compound	symmetry	system	method	remark	result
rhombohedral CdIn4P4Se	R3m	n-type carriers	HSE06 + spin-orbit coupling	-	maximum PF/τ at 300 K 1.2 ×10¹⁰ W/(m K² s); maximum PF/τ at 600 K 3.2 ×10¹⁰ W/(m K² s); maximum PF/τ at 900 K 5.7 ×10¹⁰ W/(m K² s)
Ag3Sn2Si3P6	I-43m	-	r2SCAN + spin-orbit coupling	The undoped crystal's own electrons and holes change the coefficient by 10 μV/K or more up to 10¹⁸ per cm³ at 300 K, up to 10¹⁹ at 600 K and up to 10²⁰ at 900 K, and the second set's often at heavier doping and lower temperature too. Those values, of which some even have their sign reversed, hang on the gap, and on giving electrons and holes the same relaxation time. r2SCAN usually makes a gap too narrow. HSE06 gives these bands a gap of 0.49 eV	Seebeck coefficient S (undoped, DOS scattering, 300 K) -524 uV/K; Seebeck coefficient S (undoped, DOS scattering, 600 K) -186 uV/K; Seebeck coefficient S (undoped, DOS scattering, 900 K) -39 uV/K
orthorhombic RbSb(SO4)F2	Pna21	-	r2SCAN	-	highest figure of merit for piezoelectric energy harvesting 0.82 GPa
cubic Ga8As7N	F-43m	n-type carriers	r2SCAN + spin-orbit coupling	The undoped crystal's own electrons and holes change the coefficient by 10 μV/K or more up to 10²⁰ per cm³ at 300 K, up to 10²⁰ at 600 K and up to 10²⁰ at 900 K, and the second set's often at heavier doping and lower temperature too. Those values, of which some even have their sign reversed, hang on the overlap, and on giving electrons and holes the same relaxation time. r2SCAN can close a real gap. HSE06 gives these bands no gap	Seebeck coefficient at 300 K and a carrier concentration of 1e+18 cm⁻³ -38 uV/K; Seebeck coefficient at 300 K and a carrier concentration of 1e+19 cm⁻³ -45 uV/K; Seebeck coefficient at 300 K and a carrier concentration of 1e+20 cm⁻³ -61 uV/K; Seebeck coefficient at 300 K and a carrier concentration of 1e+21 cm⁻³ -12 uV/K
monoclinic Co2O(PO4)	C2/c	-	r2SCAN+U	-	F_vib(50 K) 83 meV atom⁻¹; F_vib(100 K) 82 meV atom⁻¹; F_vib(200 K) 74 meV atom⁻¹; F_vib(298 K) 61 meV atom⁻¹; F_vib(600 K) -15 meV atom⁻¹; F_vib(1000 K) -168 meV atom⁻¹
BaSr2Y6O12	P-6	at 300 K	r2SCAN	-	heat-carrier mean free path (median) 8.7 nm; median phonon group velocity (heat-carrying modes) 2.7 km/s; thermal-conductivity-weighted median phonon lifetime 3.6 ps
cubic K4SrU3O12	Im-3m	n-type carriers	r2SCAN + spin-orbit coupling	The undoped crystal's own electrons and holes change the coefficient by 10 μV/K or more up to 10¹⁸ per cm³ at 900 K, and the second set's often at heavier doping and lower temperature too. Those values hang on the gap, and on giving electrons and holes the same relaxation time. r2SCAN usually makes a gap too narrow; The electrons are so heavy that they may hop rather than move in bands, which the calculation assumes	Seebeck coefficient at 600 K and a carrier concentration of 1e+18 cm⁻³ -846 uV/K; Seebeck coefficient at 600 K and a carrier concentration of 1e+19 cm⁻³ -648 uV/K; Seebeck coefficient at 600 K and a carrier concentration of 1e+20 cm⁻³ -450 uV/K; Seebeck coefficient at 600 K and a carrier concentration of 1e+21 cm⁻³ -255 uV/K
tetragonal CrHfF6	I4/mmm	-	r2SCAN+U and HSE06	has imaginary modes	ε_inf 2.01; vibrational part of the static dielectric constant 3.38; optical refractive index 1.42; optical anisotropy Δn 0.001; sub-bandgap reflectance 0.030; electronic dipole polarizability 8.30 Å³ per formula unit